crystal  symmetry  case  theory  remark  result
SrCa₂Te₃  P3̄m1, trigonal  -  hybrid DFT (HSE06)  -  theoretical VBM–CBM gap 2.37 eV
HgSnZn₂Te₄  I4̄, tetragonal  -  PET-OMAD-S (machine-learned potential)  -  wavenumber of the lowest-lying optical phonon at the Brillouin zone centre (negative if imaginary) 22.55 1/cm
MnNiIrPt  Pmmm  -  r2SCAN+rVV10  -  theoretical VBM–CBM gap 0.00 eV
Nb₄TaCN₄  P6̄m2, hexagonal  -  hybrid DFT (HSE06)  -  theoretical VBM–CBM gap 0.00 eV
Nb6C2ON3  Cm  -2.4% biaxial strain in the (001) plane  DFT (r2SCAN)  -  longest C–X distance (X = first-shell neighbor) 2.173 Å; εzz (z normal to the (001) plane) 1.816 %
LuAlCl₆  C2, monoclinic  -  MACE-MPA-0+D3(BJ) (machine-learned potential)  -  wavenumber of the lowest-lying optical phonon at the Brillouin zone centre (negative if imaginary) 55.88 1/cm
BaHfSe₃  R3̄c, rhombohedral  -  hybrid DFT (HSE06)  -  theoretical lowest direct band-gap energy E_dir 1.484 eV
Rb₂YScSe₄  P2/m, monoclinic  +1.2% uniaxial strain along [001]  PET-OMAD-S (machine-learned potential)  -  strain energy Es 0.761 meV/atom; σ_uniaxial (tensile > 0) 0.715 GPa
CuGePTe  R3m  -  DFT (LDA)  -  cell volume per atom 22.4 Å³ per atom
AgSn₂  C2/m, monoclinic  -  hybrid DFT (HSE06)  -  cell volume per atom 23.8 Å³ per atom
Sn₂HfS₂Se₄  P3m1, trigonal  -  vdW-DF3-opt2  -  me* 0.42 m_e
BaPdAlSi₂  I4mm, tetragonal  -  PET-OMAD-S (machine-learned potential)  -  cell volume per atom 20.2 Å³ per atom
zirconium diantimonide  I4/mcm, tetragonal  -  HSEsol  without LO-TO splitting  highest-frequency Γ mode without LO–TO splitting 270 1/cm
TlGa₃Al₂P₆  P3m1, trigonal  -  r2SCAN+rVV10  doubtful: it includes the strain energy of another functional's geometry  E_f -0.43 eV/atom
InGa₄AlP₆  P3m1, trigonal  -  PET-MAD-S 1.6 (machine-learned potential)  -  second-order elastic constant C44 36.85 GPa; ν (Hill average) 0.254; Vickers hardness predicted by an empirical model 6.820 GPa; longitudinal wave speed cL in a polycrystal 5.881 km s⁻¹; speed of sound (shear waves, polycrystal) 3.376 km s⁻¹; Debye temperature from elastic constants 403.5 K
KYTe₂  R3m, rhombohedral  -  DFT (r2SCAN)  -  density 4.411 g cm⁻³; mean distance to the closest neighbouring atom 3.210 Å; length of lattice vector a 4.469 Å; cell parameter along the c axis 25.02 Å; mean distance d_avg of the 6 nearest atoms from the K site 3.550 Å
Cu₂NiI₄  I4̄2m, tetragonal  -  MACE-MPA-0 (machine-learned potential)  -  Debye temperature from elastic constants 137.9 K
SnPbSi₆  P4̄2m, tetragonal  -  PET-OMAD-S (machine-learned potential)  -  modulus of rigidity (Hill average) 31.65 GPa; E_VRH 82.35 GPa; second-order elastic constant C11 97.83 GPa; second-order elastic constant C12 57.41 GPa; second-order elastic constant C13 52.61 GPa; second-order elastic constant C33 99.25 GPa
SeTe2  P1  -1% biaxial strain in the (001) plane  r2SCAN+D3(BJ)  without LO-TO splitting  highest-frequency Γ mode without LO–TO splitting 176 1/cm
BaAgCl₆  R3̄m, rhombohedral  -  PET-MAD-S 1.6 (machine-learned potential)  -  wavenumber of the lowest-lying optical phonon at the Brillouin zone centre (negative if imaginary) 43.37 1/cm
WP2  C2/m  +1.5% uniaxial strain along [100]  DFT (PBEsol)  -  wavenumber of the lowest-lying optical phonon at the Brillouin zone centre (negative if imaginary) 133.2 1/cm
BeZnSi₂P₄  I4̄, tetragonal  -  PET-OMat-S (machine-learned potential)  -  E_f -0.35 eV/atom
SiSTe  R-3m  +1.5% biaxial strain in the (0001) plane  HSE06+D3(BJ)  without LO-TO splitting  highest-frequency Γ mode without LO–TO splitting 440 1/cm
Ta₅VPd₄  Cmmm, orthorhombic  -  PET-MAD-S 1.6 (machine-learned potential)  -  cell volume per atom 16.3 Å³ per atom
MgCu₂Ga  P4/mmm, tetragonal  +2.4% shear strain between [100] and [001]  r2SCAN+D3(BJ)  -  electronic DOS in a window of about ±0.2 eV centered on the Fermi energy 0.235 states/eV per atom; average electron speed at the Fermi level 11.31 10⁵ m/s; strain energy Es 1.839 meV/atom; shear stress 1.806 GPa
SrHOI  P6₃mc, hexagonal  at 1.5 GPa  DFT (r2SCAN)  -  volumetric strain -4.016 %
MgCd₃SeTe₃  C2, monoclinic  on the lattice of MgMn3SeTe3  DFT (PBEsol)  -  Γ-point frequency of the computational cell's topmost phonon branch 328.9 1/cm
YCd₂BiO₆  R3, rhombohedral  -  AM05  doubtful: it includes the strain energy of another functional's geometry  E_f -1.59 eV/atom
In2Ga2N3As  Pm  -  DFT (LDA)  -  cell volume per atom 15.5 Å³ per atom
SrAuAg  P6̄m2, hexagonal  -  optB88-vdW  -  electronic DOS in a window of about ±0.2 eV centered on the Fermi energy 0.329 states/eV per atom; average electron speed at the Fermi level 7.534 10⁵ m/s; modulus of rigidity (Hill average) 17.45 GPa; E_VRH 46.77 GPa; second-order elastic constant C11 94.39 GPa; second-order elastic constant C12 67.14 GPa
RbSrIrH6  F-43m  -  SevenNet-l3i5 (machine-learned potential)  without LO-TO splitting  highest-frequency Γ mode without LO–TO splitting 2009 1/cm
Ti3O  R-3c  on the lattice of Zr3O  DFT (LDA)  -  electronic DOS in a window of about ±0.2 eV centered on the Fermi energy 0.809 states/eV per atom